{"compound": "monoclinic Au2SrBaSi4P6", "space_group": "Pm, #6", "method": "SevenNet-0 (machine-learned potential)", "transverse acoustic velocity v_T in polycrystalline form [km/s]": 1.488, "θ_D from the mean sound velocity [K]": 173.3}
{"compound": "La2Rh4Zn5In", "space_group": "Cmmm", "method": "DFT (PBEsol)", "transverse acoustic velocity v_T in polycrystalline form [km/s]": 2.122, "θ_D from the mean sound velocity [K]": 272.5}
{"compound": "MgInAlSeS3", "space_group": "P1", "method": "DFT (PBEsol)", "transverse acoustic velocity v_T in polycrystalline form [km/s]": 2.247, "θ_D from the mean sound velocity [K]": 257.6}
{"compound": "orthorhombic ordered BaS0.25Se0.75", "space_group": "Pmmm, #47", "method": "DFT (PBEsol)", "transverse acoustic velocity v_T in polycrystalline form [km/s]": 2.179, "θ_D from the mean sound velocity [K]": 222.0}
{"compound": "Cu2InAlO4", "space_group": "P2/m", "method": "r2SCAN meta-GGA", "transverse acoustic velocity v_T in polycrystalline form [km/s]": 3.159, "θ_D from the mean sound velocity [K]": 464.1}
{"compound": "rhombohedral WTa2N3", "space_group": "R32, #155", "method": "PET-OMAD-S (machine-learned potential)", "transverse acoustic velocity v_T in polycrystalline form [km/s]": 3.515, "θ_D from the mean sound velocity [K]": 532.0}
{"compound": "AgRhCo4Al6", "space_group": "I4/mmm", "method": "PET-OMat-S (machine-learned potential)", "transverse acoustic velocity v_T in polycrystalline form [km/s]": 3.323, "θ_D from the mean sound velocity [K]": 473.8}
{"compound": "tetragonal GaGd3O", "space_group": "P-4m2, #115", "method": "r2SCAN meta-GGA", "transverse acoustic velocity v_T in polycrystalline form [km/s]": 2.326, "θ_D from the mean sound velocity [K]": 277.2}
{"compound": "KNaS", "space_group": "P4/nmm", "method": "DFT (PBEsol)", "transverse acoustic velocity v_T in polycrystalline form [km/s]": 2.591, "θ_D from the mean sound velocity [K]": 284.4}
{"compound": "monoclinic AuCuBa2O4", "space_group": "C2/m, #12", "method": "HSE06 hybrid DFT", "transverse acoustic velocity v_T in polycrystalline form [km/s]": 1.970, "θ_D from the mean sound velocity [K]": 254.9}
{"compound": "monoclinic Cd2SrRbKS4", "space_group": "Cm, #8", "method": "PET-OMat-S+D3(BJ) (machine-learned potential)", "transverse acoustic velocity v_T in polycrystalline form [km/s]": 1.954, "θ_D from the mean sound velocity [K]": 214.7}
{"compound": "rock-salt TiC", "space_group": "Fm-3m, #225", "method": "r2SCAN meta-GGA", "transverse acoustic velocity v_T in polycrystalline form [km/s]": 6.255, "θ_D from the mean sound velocity [K]": 949.6, "experimental value": "transverse speed of sound = 6.1 km/s (ceramic, 96% dense, pulse-echo ultrasonic), Debye temperature = 923 K"}
{"compound": "monoclinic In3Al2GaP5Bi", "space_group": "Cm, #8", "method": "PET-OMAD-S+D3(BJ) (machine-learned potential)", "transverse acoustic velocity v_T in polycrystalline form [km/s]": 2.373, "θ_D from the mean sound velocity [K]": 275.5}
{"compound": "triclinic GaInLi2S3Se", "space_group": "P1, #1", "method": "PET-OMat-S+D3(BJ) (machine-learned potential)", "transverse acoustic velocity v_T in polycrystalline form [km/s]": 2.289, "θ_D from the mean sound velocity [K]": 273.9}
{"compound": "monoclinic K3Cs2FrBr6", "space_group": "C2/m, #12", "method": "PET-MAD-S 1.6 (machine-learned potential)", "transverse acoustic velocity v_T in polycrystalline form [km/s]": 1.391, "θ_D from the mean sound velocity [K]": 131.6}
{"compound": "monoclinic In2Ag2SeS3", "space_group": "C2, #5", "method": "PET-OMat-S (machine-learned potential)", "transverse acoustic velocity v_T in polycrystalline form [km/s]": 1.786, "θ_D from the mean sound velocity [K]": 201.7}
{"compound": "tetragonal AlRhMo", "space_group": "I4mm, #107", "method": "HSE06 hybrid DFT", "transverse acoustic velocity v_T in polycrystalline form [km/s]": 3.812, "θ_D from the mean sound velocity [K]": 524.0}
{"compound": "monoclinic CaGe3S4", "space_group": "Pm, #6", "method": "rVV10", "transverse acoustic velocity v_T in polycrystalline form [km/s]": 2.553, "θ_D from the mean sound velocity [K]": 300.1}
{"compound": "monoclinic K2TeBr4I2", "space_group": "C2/m, #12", "method": "DFT (PBEsol)", "transverse acoustic velocity v_T in polycrystalline form [km/s]": 0.910, "θ_D from the mean sound velocity [K]": 92.34}
{"compound": "monoclinic Ga2MgS2Te2", "space_group": "C2, #5", "method": "DFT (PBEsol)", "transverse acoustic velocity v_T in polycrystalline form [km/s]": 2.064, "θ_D from the mean sound velocity [K]": 229.7}
{"compound": "trigonal ZnTl2La3", "space_group": "P-3m1, #164", "method": "PET-OMat-S (machine-learned potential)", "transverse acoustic velocity v_T in polycrystalline form [km/s]": 1.201, "θ_D from the mean sound velocity [K]": 129.3}
{"compound": "triclinic Pb3Sr2BaSe5S", "space_group": "P1, #1", "method": "PET-MAD-S 1.6 (machine-learned potential)", "transverse acoustic velocity v_T in polycrystalline form [km/s]": 2.102, "θ_D from the mean sound velocity [K]": 221.9}
{"compound": "monoclinic In2Ag2Te3Se", "space_group": "C2, #5", "method": "SevenNet-0 (machine-learned potential)", "transverse acoustic velocity v_T in polycrystalline form [km/s]": 1.257, "θ_D from the mean sound velocity [K]": 130.9}
{"compound": "MgSnPAs", "space_group": "Cc", "method": "DFT (PBEsol)", "transverse acoustic velocity v_T in polycrystalline form [km/s]": 2.440, "θ_D from the mean sound velocity [K]": 273.9}